{"compound": "tetragonal Ba₄CuAgAu₂O₈", "space_group": "I4/mmm, #139", "method": "DFT-LDA", "remark": "doubtful: it includes the strain energy of another functional's geometry", "energy of mixing from Ba2CuAuO4 and Ba2AgAuO4 in the P4/mmm structure [meV/atom]": -6.090}